Computed values

Formula	Space group	Theory	Mean atomic volume [Å³/atom]
Ni$_3$Cu$_7$	R$\bar{3}$m	DFT-r2SCAN	11.1